First-principles data

[PBEsol+D3(BJ)] Sb₂STe₂ [R3m, #160] (remark: without LO-TO splitting): highest-frequency Γ mode without LO–TO splitting = 212 cm⁻¹
[CHGNet 0.3.0 (machine-learned potential)] HfVO4 [R-3m]: softest optical mode frequency at q = 0 (negative if unstable) = -202.7 cm⁻¹
[SevenNet-0 (machine-learned potential)] CoWGe [P6̄2m, #189]: incompressibility = 242 GPa
[HSE06@PBE] SnSi₅C₆ [P3m1, #156], uniaxial [0001] strain of -2%: calculated minimum direct energy gap = 3.573 eV